Within r2SCAN with HSE06 band edges, S on C's site in Al2CS (space group I-42d) (remark: further charges may be stable) is found to have an ε(2+/+) − E_v of 2.34 eV, an E_c − ε(2+/+) of 0.18 eV, an ε(+/0) − E_v of 2.48 eV and an E_c − ε(+/0) of 0.05 eV.
Substitutional fluorine on the selenium site (FSe) in orthorhombic GaCuSeS (space group I212121) was studied in HSE, where its ε(+/-) − E_v equals 1.10 eV and its E_c − ε(+/-) equals 0.64 eV.